First-principles data

## MoSi2 [I4/mmm], C11b structure, in tension along [101], other stresses relaxed
r2SCAN meta-GGA results
remark: past the first instability in r2SCAN
transverse strain perpendicular to the loading direction and to [010] at 12.5% tensile strain: -1.2 %
transverse strain perpendicular to the loading direction and to [010] at 15% tensile strain: -1.5 %
transverse strain perpendicular to the loading direction and to [010] at 17.5% tensile strain: -1.6 %

## CH3C(CH3)NH adsorbed on the N-terminated (10-11) surface of ε-TaN
detailed balance with unit sticking on optB88-vdW//rev-vdW-DF2 results
remark: the same calculation in rev-vdW-DF2 missed its lab check on binding energies
log10(k_des/s⁻¹) at 200 °C: -13.0
log10(k_des/s⁻¹) at 300 °C: -7.4
log10(k_des/s⁻¹) at 400 °C: -3.6